Within TASK, In_Hf near the a-HfO2/a-In2O3 interface (d = 5.4 Å from interface 1 into a-HfO2, local coordination 7 × O) (remark: one site in one model; shallow levels aren't counted; includes a wider rearrangement of the stack) is found to have a preferred charge state for a Fermi level at the valence band top of amorphous In2O3 of 1 e and a q at EF = E_CBM of amorphous In2O3 of -1 e.